Simulation summary

According to DFT-r2SCAN, a neutral Al monovacancy (VAl) (site 5 of 5) in La<sub>2</sub>AgAl<sub>7</sub> (space group P-4m2, no. 115) (30-atom cell) has a density of electronic states g(E) within roughly 0.4 eV on either side of the Fermi level of 0.327 states/eV per atom. At the DFT-HSE06 level, Pt2NiCu3 (space group C2/m) shows a density of electronic states g(E) within roughly 0.4 eV on either side of the Fermi level of 0.356 states/eV per atom. According to DFT-PBEsol, a neutral Zn monovacancy (VZn) (next to 4 Ag, 3 Al and 5 Zn) in Ag<sub>2</sub>Zn<sub>3</sub>Al<sub>2</sub> (space group C2/m, no. 12) (28-atom cell) has a density of electronic states g(E) within roughly 0.4 eV on either side of the Fermi level of 0.306 states/eV per atom. According to DFT-r2SCAN, a neutral Al monovacancy (VAl) (site 1 of 3) in Ba<sub>2</sub>MgZn<sub>3</sub>Al<sub>4</sub> (space group P-4m2, no. 115) (30-atom cell) has a density of electronic states g(E) within roughly 0.4 eV on either side of the Fermi level of 0.513 states/eV per atom. At the DFT-HSE06 level, ZrCuGaGe (space group P4/nmm, no. 129) shows a density of electronic states g(E) within roughly 0.4 eV on either side of the Fermi level of 0.393 states/eV per atom. According to r2SCAN+SOC, a neutral La-on-Rh antisite (LaRh) (site 2 of 2) in LaRh<sub>2</sub>P<sub>2</sub> (space group P3<sub>2</sub>21, no. 154) (30-atom cell) has a density of electronic states g(E) within roughly 0.4 eV on either side of the Fermi level of 0.490 states/eV per atom. According to DFT-HSE06, Ni substituting for Cr in HfCrAl6 (space group P4/mmm) (1 in 4) has a density of electronic states g(E) within roughly 0.4 eV on either side of the Fermi level of 0.241 states/eV per atom, a degree of spin polarisation around E<sub>F</sub> of -30.65 %, a total spin magnetic moment of the cell of 7.392 Bohr magnetons and a max. atomic spin moment m<sub>s</sub> of 3.459 Bohr magnetons. According to r2SCAN+rVV10, a neutral Mg-on-vanadium antisite (Mg<sub>V</sub>) in MgVRu<sub>2</sub> (space group P4/mmm, no. 123) (32-atom cell) has a density of electronic states g(E) within roughly 0.4 eV on either side of the Fermi level of 0.762 states/eV per atom. At the mBEEF level, HfSeTe (space group P1) shows a density of electronic states g(E) within roughly 0.4 eV on either side of the Fermi level of 0.147 states/eV per atom. At the HSEsol level, Zr<sub>4</sub>AuGe (space group P4/mcc, no. 124) shows a density of electronic states g(E) within roughly 0.4 eV on either side of the Fermi level of 0.702 states/eV per atom. According to r2SCAN+SOC, a neutral H interstitial in TiNb2Cu (space group P4mm) (32-atom cell) has a density of electronic states g(E) within roughly 0.4 eV on either side of the Fermi level of 0.945 states/eV per atom. According to DFT-HSE06, a Ca dopant on a Nb site (CaNb) in Nb<sub>2</sub>AlC MAX phase (25% Ca) has a density of electronic states g(E) within roughly 0.4 eV on either side of the Fermi level of 0.413 states/eV per atom. According to BEEF-vdW, a neutral Si monovacancy (VSi) (9-fold site) in HfMoSi<sub>4</sub> (space group P4/mmm, no. 123) (24-atom cell) has a density of electronic states g(E) within roughly 0.4 eV on either side of the Fermi level of 0.392 states/eV per atom. At the DFT-PBEsol level, a neutral Sn monovacancy (VSn) in CrPd<sub>6</sub>Sn (space group P4/mmm, no. 123) (32-atom cell) shows a density of electronic states g(E) within roughly 0.4 eV on either side of the Fermi level of 1.043 states/eV per atom, a degree of spin polarisation around E<sub>F</sub> of 39.35 %, a total spin magnetic moment of the cell of 9.835 Bohr magnetons and a max. atomic spin moment m<sub>s</sub> of 2.762 Bohr magnetons. At the DFT-HSE06 level, a W dopant on a Mo site (WMo) in Nb<sub>2</sub>Mo<sub>2</sub>AlC<sub>3</sub> (space group P6<sub>3</sub>/mmc, no. 194) (6.25% W) shows a density of electronic states g(E) within roughly 0.4 eV on either side of the Fermi level of 0.354 states/eV per atom. At the DFT (LDA) level, the neutral N self-interstitial (N<sub>i</sub>) in HfNb<sub>2</sub>VN<sub>4</sub> (space group P3m1, no. 156) (32-atom cell) shows a density of electronic states g(E) within roughly 0.4 eV on either side of the Fermi level of 0.336 states/eV per atom. According to DFT-HSE06, a neutral Fe monovacancy (VFe) in Fe<sub>2</sub>Ni<sub>7</sub> (space group P-31m, no. 162) (27-atom cell) has a density of electronic states g(E) within roughly 0.4 eV on either side of the Fermi level of 0.282 states/eV per atom, a degree of spin polarisation around E<sub>F</sub> of -42.90 % and a max. atomic spin moment m<sub>s</sub> of 3.422 Bohr magnetons. According to DFT-r2SCAN, a neutral Mg vacancy in MgGa6Al (space group P4/mmm) (32-atom cell) has a density of electronic states g(E) within roughly 0.4 eV on either side of the Fermi level of 0.348 states/eV per atom. According to DFT-r2SCAN, Ti<sub>2</sub>GaN MAX phase has a density of electronic states g(E) within roughly 0.4 eV on either side of the Fermi level of 0.415 states/eV per atom. At the optB88-vdW level, Sc<sub>2</sub>NS (space group P6<sub>3</sub>/mmc, no. 194) shows a density of electronic states g(E) within roughly 0.4 eV on either side of the Fermi level of 0.371 states/eV per atom. According to r2SCAN+SOC, an In dopant on a Ga site (InGa) (site 1 of 2) in Zn<sub>3</sub>Ga<sub>2</sub>Ge<sub>3</sub>N<sub>8</sub> (space group Cmm2, no. 35) (1 in 4) has a density of electronic states g(E) within roughly 0.4 eV on either side of the Fermi level of 0.055 states/eV per atom. According to HSEsol, an Al dopant on a Ge site (AlGe) in ZrPtGe (space group P6<sub>3</sub>mc, no. 186) (1 in 12) has a density of electronic states g(E) within roughly 0.4 eV on either side of the Fermi level of 0.094 states/eV per atom. According to optB88-vdW, ZrPd<sub>2</sub>Si<sub>2</sub> (space group Cmc2<sub>1</sub>, no. 36) has a density of electronic states g(E) within roughly 0.4 eV on either side of the Fermi level of 0.415 states/eV per atom. According to DFT-r2SCAN, a Pt dopant on an Ir site (PtIr) in W<sub>2</sub>Ru<sub>5</sub>Ir (space group I4/mmm, no. 139) (1 in 4) has a density of electronic states g(E) within roughly 0.4 eV on either side of the Fermi level of 0.733 states/eV per atom. According to r2SCAN+SOC, Ca11LaAg8Ga4 (space group I4/mmm) has a density of electronic states g(E) within roughly 0.4 eV on either side of the Fermi level of 0.629 states/eV per atom. At the DFT-HSE06 level, a W dopant on a Zr site (WZr) in ZrNbCo<sub>4</sub> (space group F-43m, no. 216) (1 in 4) shows a density of electronic states g(E) within roughly 0.4 eV on either side of the Fermi level of 0.508 states/eV per atom, a degree of spin polarisation around E<sub>F</sub> of 35.45 %, a total spin magnetic moment of the cell of 23.96 Bohr magnetons and a max. atomic spin moment m<sub>s</sub> of 1.894 Bohr magnetons. According to DFT-PBEsol, LaPtInGa2 (space group P4/nmm) has a density of electronic states g(E) within roughly 0.4 eV on either side of the Fermi level of 0.445 states/eV per atom. According to DFT-PBEsol, the neutral N interstitial (N<sub>i</sub>) in CaMg<sub>4</sub>Ag<sub>2</sub> (space group P4<sub>2</sub>/mnm, no. 136) (28-atom cell) has a density of electronic states g(E) within roughly 0.4 eV on either side of the Fermi level of 0.407 states/eV per atom. According to TM, a Zn dopant on a Ge site (ZnGe) in Fe<sub>3</sub>Ge (space group Pm-3m, no. 221) (25% Zn) has a density of electronic states g(E) within roughly 0.4 eV on either side of the Fermi level of 0.551 states/eV per atom, a degree of spin polarisation around E<sub>F</sub> of -31.99 %, a total spin magnetic moment of the cell of 27 Bohr magnetons and a max. atomic spin moment m<sub>s</sub> of 2.284 Bohr magnetons. According to DFT-PBEsol, Mg<sub>3</sub>Hf<sub>2</sub>TiPd<sub>6</sub> (space group Cmmm, no. 65) has a density of electronic states g(E) within roughly 0.4 eV on either side of the Fermi level of 0.750 states/eV per atom and a maximum zone-centre vibrational frequency of the computational cell of 262.3 cm^-1. According to DFT-PBEsol, a Pb dopant on a Mn site (PbMn) in hexagonal MnCoGe (space group P6<sub>3</sub>/mmc, no. 194) (1 in 12) has a density of electronic states g(E) within roughly 0.4 eV on either side of the Fermi level of 0.803 states/eV per atom, a degree of spin polarisation around E<sub>F</sub> of -12.55 %, a total spin magnetic moment of the cell of 30.51 Bohr magnetons and a max. atomic spin moment m<sub>s</sub> of 2.826 Bohr magnetons. According to r2SCAN+rVV10, a Ga dopant on a Zn site (GaZn) in Y<sub>2</sub>Co<sub>2</sub>Zn (space group P4/mbm, no. 127) (1 in 6) has a density of electronic states g(E) within roughly 0.4 eV on either side of the Fermi level of 0.800 states/eV per atom, a degree of spin polarisation around E<sub>F</sub> of -32.68 %, a total spin magnetic moment of the cell of 12.54 Bohr magnetons and a max. atomic spin moment m<sub>s</sub> of 1.517 Bohr magnetons.